First-principles data

compound	method	remark	result
Ir (111) [Fm-3m] on a Mg2Si (111) [Fm-3m] substrate	r²SCAN+rVV10 with HSE06 band edges	this method failed a lab check: a barrier's change between two metals on one substrate	electron barrier height 0.136 eV; hole barrier height 0.402 eV
FeRh (100) [Pm-3m]/Te (10-10) [P3121] stack	r²SCAN+rVV10	this method failed a lab check: work of separation	work of separation per unit area 2.58 J/m²